transition-state theory on optB88-vdW//r2SCAN+rVV10 gives bis(cyclopentadienyl)dihydridomolybdenum adsorbed on amorphous SiO₂ with a methylated surface, used as a model of SiOCH, having 2.8 Si-CH₃ and 1.4 OH per square nanometer (supercell area of 1.45 nm²) (remark: not checked against measurements; one patch of a glass that a learned potential made; the slab may have a lower form) a Arrhenius activation energy of molecular desorption (250 °C) of 0.92 eV, a log10 of the rate constant of molecular desorption in s⁻¹ (150 °C) of 6.2, a log10 of the rate constant of molecular desorption in s⁻¹ (250 °C) of 8.3, a log10 of the rate constant of molecular desorption in s⁻¹ (350 °C) of 9.7 and a log10 of the rate constant of molecular desorption in s⁻¹ (450 °C) of 10.7.
transition-state theory on rev-vdW-DF2//r2SCAN+rVV10 gives MoF6 adsorbed on clean Ru(0001) (supercell area of 1.01 nm²) (remark: this method missed its lab check on desorption) a Arrhenius activation energy of molecular desorption (250 °C) of 1.42 eV, a log10 of the rate constant of molecular desorption in s⁻¹ (150 °C) of 0.7, a log10 of the rate constant of molecular desorption in s⁻¹ (250 °C) of 3.9, a log10 of the rate constant of molecular desorption in s⁻¹ (350 °C) of 6.1 and a log10 of the rate constant of molecular desorption in s⁻¹ (450 °C) of 7.6.